First-principles data

- LaMgZn5 (Pnma): r²SCAN E_form -0.32 eV/atom
- C6H14S2Te (P-1): r2SCAN+rVV10 E_form -0.16 eV/atom
- orthorhombic Ga4PtMg (Cmcm, No. 63): r²SCAN E_form -0.38 eV/atom
- trigonal SnIn6Ba2 (P-3m1, No. 164): r²SCAN E_form -0.47 eV/atom
- monoclinic Tl6Hg2SeS2 (C2/m, No. 12): r2SCAN+rVV10 E_form -0.28 eV/atom
- orthorhombic Tl2GeF4 (Fmm2, No. 42): r²SCAN E_form -2.02 eV/atom
- triclinic C11H12O2 (P-1, No. 2): r2SCAN+rVV10 E_form -0.24 eV/atom
- cubic TcV (Pm-3m, No. 221): r²SCAN E_form -0.45 eV/atom
- monoclinic Zn11CuTi (C2/m, No. 12): r²SCAN E_form -0.09 eV/atom
- cubic NbBaS3 (Pm-3m, No. 221): r²SCAN E_form -1.70 eV/atom
- YScAl4 (F-43m): r²SCAN E_form -0.55 eV/atom
- monoclinic Al2Mo3GeSi3 (C2, No. 5): r²SCAN E_form -0.36 eV/atom